r2SCAN predicts that Cr2CoGa (space group No. 156) has a formation enthalpy of -0.06 eV per atom.
r2SCAN predicts that CaRuSb2Te6 (space group No. 12) has a mean atomic volume of 31.9 A^3/atom.
r2SCAN gives MgIn2SiN4 (space group No. 31) a net magnetic moment μ of 0.00 Bohr magnetons per atom.
r2SCAN+rVV10 gives PbAu2O4 (space group No. 11) (spin-unpolarized) a volumetric mass density of 9.03 g cm⁻³ and a cohesion energy of 3.65 eV per atom.